DFT results

| crystal | system | theory | remark | single stable charge state over the full range of EF in the Ge gap [e] |
|---|---|---|---|---|
| normal Ge-Ge bond near the interface between nitrided GeO₂ and Ge(001) | 0.1 Å into the amorphous GeO2 from interface 2, at a site bonded to 3 Ge + 1 O | r2SCAN meta-GGA | one site in one model; shallow levels aren't counted | 0.00 |